{"formula": "Ba4SeTe3", "sg": "Cmmm", "case": "neutral H interstitial, 32-atom cell, from the pure elements", "xc": "GGA-PBEsol", "remark": "doubtful", "E_form [eV]": 1.4}